Computed values

AlN(10-10) with 1 ML OH atop surface Al and 1 ML H atop surface N (one per site), gain peak (mostly the O-H stretch of OH bonded to Al) in the infrared difference spectrum (after less before, reacting groups only, field normal to the surface, 20 cm-1 line width) of the step O-H* + HfCl4 → O-HfCl3* + HCl, A_cell = 0.9 nm² | r²SCAN+rVV10 (remark: not checked against measurements; the product may have lower forms) | IR intensity increase ΔI per cell, as one line of the same peak height 41 km/mol
NH₂/H-terminated Si(100)-(2×1) (one of each per dimer, all NH₂ on the same side of the dimer row), gain peak (mostly the symmetric N-H stretch of NH2 bonded to Si) in the infrared difference spectrum (after less before, reacting groups only, field normal to the surface, 20 cm-1 line width) of the step N-H* + SiMe3(NMe2) → N-SiMe3* + HNMe2, A_cell = 1.2 nm² | r²SCAN+rVV10 (remark: not checked against measurements; the product may have lower forms) | IR intensity increase ΔI per cell, as one line of the same peak height 1.2 km/mol
(0001) face of beta-Si₃N₄ carrying 6.0 NH₂ sites and 6.0 NH sites per nm², gain peak (mostly the scissor of NH2 bonded to Si) in the infrared difference spectrum (after less before, reacting groups only, field normal to the surface, 20 cm-1 line width) of the step N-H* + HfCl4 → N-HfCl3* + HCl, A_cell = 1.5 nm² | r²SCAN+rVV10 (remark: not checked against measurements; the product may have lower forms) | IR intensity increase ΔI per cell, as one line of the same peak height 37 km/mol
hydroxylated α-cristobalite SiO₂(101) (single silanols, 4.9 OH/nm²), gain peak (mostly the antisymmetric deformation of CH3 bonded to N) in the infrared difference spectrum (after less before, reacting groups only, field normal to the surface, 20 cm-1 line width) of the step O-HfCl3* + Me2NNH2 → O-HfCl2(NHNMe2)* + HCl (earlier: HfCl4 binds at O-H and loses Cl as HCl), A_cell = 1.6 nm² | r²SCAN+rVV10 (remark: not checked against measurements; the product may have lower forms) | IR intensity increase ΔI per cell, as one line of the same peak height 12 km/mol
Ir(111) with fcc-site O at one-quarter-monolayer coverage in a (2×2) arrangement, gain peak (mostly the C-H stretch of CH2 bonded to two C; the higher in wavenumber of 2 such) in the infrared difference spectrum (after less before, reacting groups only, field normal to the surface, 20 cm-1 line width) of the step Ru(EtCp)2 → C14H17Ru* + H* (Ru(EtCp)2 dissociates at a C-H bond of an ethyl's CH3), A_cell = 1.0 nm² | r²SCAN+rVV10 (remark: not checked against measurements; the product may have lower forms) | IR intensity increase ΔI per cell, as one line of the same peak height 6.2 km/mol
uncovered (0001) face of ruthenium, gain peak (mostly the antisymmetric deformation of CH3 bonded to N) in the infrared difference spectrum (after less before, reacting groups only, field normal to the surface, 20 cm-1 line width) of the step Ti(NMe2)4 → Ti(NMe2)3* + NMe2*, A_cell = 1.0 nm² | r²SCAN+rVV10 (remark: not checked against measurements; the product may have lower forms) | IR intensity increase ΔI per cell, as one line of the same peak height 5.0 km/mol
amorphous InGaZnO4 with 6.9 OH per nm², gain peak (mostly the O-H stretch of hydrogen-bonded OH bonded to Al and In) in the infrared difference spectrum (after less before, reacting groups only, field normal to the surface, 20 cm-1 line width) of the step O-AlCl2* + H2O → O-AlCl(OH)* + HCl (earlier: AlCl3 monomer binds at O-H and loses Cl as HCl), 1.2 nm² cell | r²SCAN+rVV10 (remark: not checked against measurements; one small patch, and a learned potential made the glass; noisy force constants; the product may have lower forms) | IR intensity increase ΔI per cell, as one line of the same peak height 110 km/mol
SH/H-terminated Ge(100)-(2×1) (one of each per dimer, all SH on the same side of the dimer row), gain peak (mostly the rock of CH3 bonded to N; the highest in wavenumber of 3 such) in the infrared difference spectrum (after less before, reacting groups only, field normal to the surface, 20 cm-1 line width) of the step S-H* + Hf(NMe2)4 → S-Hf(NMe2)3* + HNMe2, A_cell = 1.3 nm² | r²SCAN+rVV10 (remark: not checked against measurements; the product may have lower forms) | IR intensity increase ΔI per cell, as one line of the same peak height 15 km/mol
bare Rh(111), gain peak (mostly the C-H stretch of CH bonded to two C and Rh) in the infrared difference spectrum (after less before, reacting groups only, field normal to the surface, 20 cm-1 line width) of the step RuCp2 → Ru(C5H5)* + C5H5*, 1.0 nm² cell | r²SCAN+rVV10 (remark: not checked against measurements; the product may have lower forms) | IR intensity increase ΔI per cell, as one line of the same peak height 1.9 km/mol
hydroxylated α-Al2O3(0001), with 15.3 bridging OH per nm², gain peak (mostly the umbrella of CH3 bonded to Al) in the infrared difference spectrum (after less before, reacting groups only, field normal to the surface, 20 cm-1 line width) of the step O-SiMe3* + AlMe3 → O-AlMe2* + SiMe4 (earlier: SiMe3(NMe2) binds at O-H and loses NMe2 as HNMe2), 1.4 nm² cell | r²SCAN+rVV10 (remark: not checked against measurements; the product may have lower forms) | IR intensity increase ΔI per cell, as one line of the same peak height 33 km/mol
clean monoclinic HfO₂(-111) surface, gain peak (mostly the rock of CH3 bonded to N; the higher in wavenumber of 2 such) in the infrared difference spectrum (after less before, reacting groups only, field normal to the surface, 20 cm-1 line width) of the step SiMe3(NMe2) → SiMe3* + NMe2*, A_cell = 1.3 nm² | r²SCAN+rVV10 (remark: not checked against measurements; the product may have lower forms) | IR intensity increase ΔI per cell, as one line of the same peak height 5.8 km/mol
uncovered (110) face of molybdenum, gain peak (mostly the antisymmetric deformation of CH3 bonded to three Mo) in the infrared difference spectrum (after less before, reacting groups only, field normal to the surface, 20 cm-1 line width) of the step AlMe2(OiPr) → AlMe(OiPr)* + Me*, A_cell = 1.1 nm² | r²SCAN+rVV10 (remark: not checked against measurements; the product may have lower forms) | IR intensity increase ΔI per cell, as one line of the same peak height 2.4 km/mol